First-principles data

formula & case & theory & remark & result \\
\hline
low-density amorphous SiO2 & one CO molecule, at rest in the lowest-energy site of one cell, centered 3.02 Å from the nearest atom of the pristine glass, shortest contact C–O 3.00 Å & r2SCAN+rVV10 & the glass is a bond-switching model & Bader charge of the molecule 0.00 e; bond length in the molecule 1.137 Å; largest displacement of an atom of the glass 0.02 Å; strain energy of the glass 0.00 eV \\
amorphous indium-gallium oxide (1:1 In:Ga) & O atom (bonded to 2 In and 1 Ga; 3.13 Å from the defect) at an O vacancy holding one H (charge +1; as H on metal; the missing O was bonded to 3 In and 1 Ga; nearest metals Ga at 1.8 Å, In at 2.3 Å, In at 2.4 Å, Ga at 3.2 Å and In at 3.3 Å) & r²SCAN & not checked against measurements; a learned potential made the glass; without the cell's charged background, about 0.2 eV higher per unit of positive charge; with the core hole its sign may differ & initial-state O 1s binding-energy shift (relative to its element's mean in the defect-free film) 0.32 eV; initial-state O 1s binding-energy shift (relative to the same atom without the defect) -0.06 eV \\
formation of MoCl4* and HCl* from MoCl5* and H* on the (001) facet of β-Mo2N terminated by both molybdenum and nitrogen & - & r2SCAN+rVV10//rev-vdW-DF2 & this method puts whole depositions too far uphill; may include the slab's own magnetism & reaction energy (each species adsorbed separately) 1.00 eV \\
InGaZnO4 quenched into the amorphous state at 270 K ps⁻¹ & O atom (bonded to 3 In and 1 Zn at 2.07 to 2.24 Å), non-defective cell, melt-quench realization 1 & LAK on r2SCAN geometries & such values missed their lab check; a learned potential made the glass & quadrupole coupling C_Q of ¹⁷O 3.42 MHz \\
the gas-phase reaction MoO2Br2 + cyclo[OSiH2OSiH2] → MoO2(OSiH2OSiH2Br)Br & second reactant: a molecular model of a siloxane ring of two Si; surface modeled: silica & CCSD(T)//ωB97X-D3(BJ) & not checked against measurements & reaction enthalpy at 298 K -109.9 kJ/mol \\
C6H6 adsorbed on the N/Ti-terminated TiN(100) surface & - & r2SCAN+rVV10//rev-vdW-DF2 & the same calculation in rev-vdW-DF2 missed its lab check & adsorption energy (negative if bound) -0.78 eV; formation energy (against CH4(g) and H2(g)) 6.49 eV \\
pristine Ta(110) & ordered monolayer of the thiol C12H26S (R-SH → RS* + ½ H2, R = dodecyl), coverage 4.35 molecules nm⁻², 1 per surface cell & BEEF-vdW on rev-vdW-DF2 geometries & not checked against measurements & reaction energy per molecule (from the uncoated surface and the gas, negative if favourable) -3.31 eV; work function of the uncoated surface 5.01 eV \\
CH2CHCH* → CHCHCH* + H* on the Si-terminated (10-11) surface of hexagonal MoSi2 & - & harmonic transition-state theory on r2SCAN+rVV10//rev-vdW-DF2 & the same calculation in rev-vdW-DF2 missed its lab check on barriers & log10 of the forward rate constant in s⁻¹ (200 °C) 7.7; log10 of the forward rate constant in s⁻¹ (300 °C) 8.5; log10 of the forward rate constant in s⁻¹ (400 °C) 9.2; log10 of the backward rate constant in s⁻¹ (300 °C, per site at unit coverages) 3.2 \\